First-principles data

[HSE12s] CuAgIn4Sb2Se4 in C222: calculated band gap = 0.3 eV
[HSE] SrCd2Ge2 in I4/mmm, (100) surface, 6.7 Å film: calculated band gap = 0.0 eV
[HSE] (100) In2Ga2BAs5 surface in I-4m2, no. 119, 5.9 Å slab: calculated band gap = 0.0 eV
[HSE] (11-20) MgZn3SSe3 surface in P3m1, no. 156, 9.9 Å slab: calculated band gap = 3.3 eV